Calculated properties

Compound & Space group & System & Method & Remark & Calculated E$_{gap}$ [eV] & observed \\
\hline
Pb2CdS2Se & Imm2 & +0.75% shear strain between [001] and [100] & evGW0@r2SCAN & - & 1.14 & - \\
orthorhombic URe$_2$ & - & (001) biaxial strain, ε = +3% & HSE12s & - & 0.00 & - \\
As1 Fe2 Ni9 & P4/mmm & - & PBEsol+DMFT & - & 0.00 & - \\
YZr8 & P6/mmm & on the lattice of ScZr8 & hybrid DFT (HSE06) & - & 0.00 & - \\
Se4 Te3 & C2/m & pressurized to 4.5 GPa & vdW-DF3-opt2 & doubtful: it relaxed to a cell whose proportions differ from the given one's by over 8% & 0.00 & - \\
C1 F5 N1 S2 & P$\bar{1}$ & pressurized to 6 GPa & DFT (r2SCAN) & - & 3.46 & - \\
C1 Se2 & P4$_2$/mnm & 0.5 GPa, relaxed from P42/mnm & evGW0@r2SCAN & - & 4.57 & - \\
Al1 La2 Pd4 Pt2 & C2/m & uniaxial [001] strain of +3.6% & hybrid DFT (HSE06) & - & 0.00 & - \\
CaLa2PbO6 & R-3 & on the lattice of CaLa2GeO6 & DFT (r2SCAN) & - & 4.28 & - \\
Co2 Fe5 Ni1 & R3m & - & hybrid DFT (HSE06) & - & 0.00 & - \\
Si1 Ta2 & I4/mcm & uniaxial [100] strain of -1.6% & OFR2 & - & 0.00 & unstrained Si1 Ta2 (I4/mcm): band gap 0 eV (metallic, no gap) \\
Cu4 Sc3 & I4/mmm & (001) biaxial strain, ε = -1.6% & hybrid DFT (HSE06) & - & 0.00 & - \\
Pd9AuSn2 & P-3m1 & - & hybrid DFT (HSE06) & - & 0.00 & - \\
MgSc2GeO6 & P-6m2 & - & optPBE-vdW & - & 1.37 & - \\
ordered Cd$_{0.8}$Hg$_{0.2}$S$_{0.4}$Te$_{0.6}$ & Cm & - & SCAN0 & - & 1.75 & - \\
Nb1 Ni1 Si3 & Cmmm & +1.6% strain along the [001] axis, no transverse cell relaxation & r2SCAN+rVV10 & - & 0.00 & - \\